DFT results

Formula, Symmetry, Method, Result
Sr2MnPt4Sn3, P-4m2, DFT (r2SCAN), atomic volume 22.6 Å^3/atom
Sc₅Cu₂Ga₅, "C2/m, no. 12", DFT (r2SCAN), atomic volume 17.8 Å^3/atom
NiAuAs₂, "P-3m1, no. 164", DFT (r2SCAN), rigidity modulus 12.5 GPa; Young's modulus 36.3 GPa; Poisson's ratio 0.45; mass density 9.89 g/cm3; bulk modulus −V(∂P/∂V) 122 GPa; Ranganathan–Ostoja-Starzewski anisotropy index 28
La₅Tc₂O₁₂, "C2/m, no. 12", DFT (r2SCAN), electron density-of-states effective mass 7.3 mₑ; effective density of states in the conduction band at 300 K 4.9e+20 cm⁻³; gap to the next-higher conduction band in the same spin channel 0.96 eV; mh* 21 mₑ; hole DOS mass mdh 13 mₑ; effective valence band density of states (300 K) 1.1e+21 cm⁻³
SrNiSb, "P6₃/mmc, no. 194", r2SCAN+rVV10, Sr-site Vzz -2.55 ×10²¹ V/m²; EFG asymmetry (Sr) 0.00; absolute value of eQV_zz/h at the strontium nucleus 18.8 MHz; position of the highest-frequency peak in the strontium NQR spectrum 3.13 MHz; Ni-site Vzz 0.71 ×10²¹ V/m²; EFG asymmetry (Ni) 0.00
CoAuZn2, P4/mmm, DFT (r2SCAN), 11 component of the elastic stiffness tensor in Voigt notation 158 GPa; 12 component of the elastic stiffness tensor in Voigt notation 127 GPa; 13 component of the elastic stiffness tensor in Voigt notation 117 GPa; 33 component of the elastic stiffness tensor in Voigt notation 169 GPa; 44 component of the elastic stiffness tensor in Voigt notation 75.4 GPa; 66 component of the elastic stiffness tensor in Voigt notation 87.6 GPa
Sc4ZnIn3, P4/mmm, DFT (r2SCAN), d(log moment)/d(log volume) 0.63; bulk modulus −V(∂P/∂V) 74.4 GPa
AmSb₅O₁₂, "R-3m, no. 166", r2SCAN shifted to the HSE06 gap, ordinary refractive index at 589 nm 1.92; real part of the refractive index for E ∥ c at 589 nm 1.93
LiDyGe, "P-62m, no. 189", DFT (r2SCAN), bulk modulus B0 65 GPa
Pd₆Sb₂As, "P-62m, no. 189", DFT (r2SCAN), mean Bader effective charge QB of Pd -0.17 e; mean Bader effective charge QB of Sb 0.49 e; mean Bader effective charge QB of As 0.05 e
MgMn₂O₄, "Cm, no. 8", r2SCAN+U shifted to the HSE06 gap, "calculated offset of the absorption onset above the band gap 0.29 eV; direct absorption onset at α = 10 μm⁻¹ 3.09 eV; linear absorption coefficient (direct transitions, 589 nm) 0.00 per μm; photovoltaic efficiency limit of a 0.5 μm film from direct optical transitions 12.6 %"
La₃AuZn₃, "Imm2, no. 44", DFT (r2SCAN), closest Au–Zn contact distance 2.67 angstrom; closest Zn–Zn contact distance 2.68 angstrom; closest La–Zn contact distance 3.13 angstrom; closest La–Au contact distance 3.16 angstrom
BaSrW₂O₈, "I-4m2, no. 119", DFT (r2SCAN), number of 5p electrons per barium atom in filled states 5.9; occupied Ba 5p band center relative to the valence band maximum -9.13 eV; number of 5d electrons per tungsten atom in filled states 3.2; occupied W 5d band center relative to the valence band maximum -3.05 eV; number of 2p electrons per oxygen atom in filled states 4.9; occupied O 2p band center relative to the valence band maximum -1.51 eV
Na4MgNi4O10, P1, r2SCAN+U, closest Ni–O contact distance 1.84 angstrom; closest Mg–O contact distance 2.03 angstrom; closest Na–O contact distance 2.26 angstrom
Cu3Fe4V6O24, P1, r2SCAN+U, bulk modulus B0 101 GPa
Ti₁₀Ga₆N, "P-31m, no. 162", DFT (r2SCAN), closest Ti–N contact distance 2.14 angstrom; closest Ti–Ga contact distance 2.63 angstrom; closest Ti–Ti contact distance 2.64 angstrom